{"formula": "Al5C3N", "sg": "P63mc", "case": "+0.5% uniaxial strain along [11-20]", "xc": "r2SCAN+D3(BJ)-ATM", "average high-frequency dielectric constant": 6.487, "long-wavelength index of refraction (isotropic average)": 2.547}
{"formula": "AgCd2AlTe4", "sg": "I-42m", "case": "at 3 GPa", "xc": "PBEsol", "remark": "doubtful", "average high-frequency dielectric constant": 8.880, "long-wavelength index of refraction (isotropic average)": 2.980}
{"formula": "KCd2InSe4", "sg": "I-42m", "xc": "r2SCAN", "remark": "doubtful", "average high-frequency dielectric constant": 5.938, "long-wavelength index of refraction (isotropic average)": 2.437}
{"formula": "Mg₃ZnSi₂O₈", "sg": "R-3m", "xc": "r2SCAN+D3(BJ)", "average high-frequency dielectric constant": 3.091, "long-wavelength index of refraction (isotropic average)": 1.758, "n_e − n_o": -0.027}
{"formula": "BaCaZnSe3", "sg": "Cmcm", "xc": "r2SCAN", "average high-frequency dielectric constant": 5.403, "long-wavelength index of refraction (isotropic average)": 2.325}
{"formula": "KLi₄NBr₂", "sg": "R-3m", "xc": "PBEsol", "remark": "doubtful", "average high-frequency dielectric constant": 3.944, "long-wavelength index of refraction (isotropic average)": 1.986}
{"formula": "Li₂YScSe₄", "sg": "P2/m", "xc": "PBEsol", "remark": "doubtful", "average high-frequency dielectric constant": 7.808, "long-wavelength index of refraction (isotropic average)": 2.794}
{"formula": "RbMg4P2Bi", "sg": "P4/mmm", "xc": "PBEsol", "remark": "doubtful", "average high-frequency dielectric constant": 8.173, "long-wavelength index of refraction (isotropic average)": 2.859}
{"formula": "Pb2O3", "sg": "P21/c", "case": "at 4 GPa", "xc": "PBEsol", "remark": "doubtful", "average high-frequency dielectric constant": 7.771, "long-wavelength index of refraction (isotropic average)": 2.788}
{"formula": "Cd₃PBrI₂", "sg": "Pm", "xc": "PBEsol", "remark": "doubtful", "average high-frequency dielectric constant": 5.539, "long-wavelength index of refraction (isotropic average)": 2.353}
{"formula": "Na₂TlBiBr₆", "sg": "R3", "xc": "PBEsol", "average high-frequency dielectric constant": 4.157, "long-wavelength index of refraction (isotropic average)": 2.039, "n_e − n_o": 0.013}
{"formula": "MgIn₂SeS₃", "sg": "P1", "xc": "r2SCAN", "average high-frequency dielectric constant": 5.093, "long-wavelength index of refraction (isotropic average)": 2.257}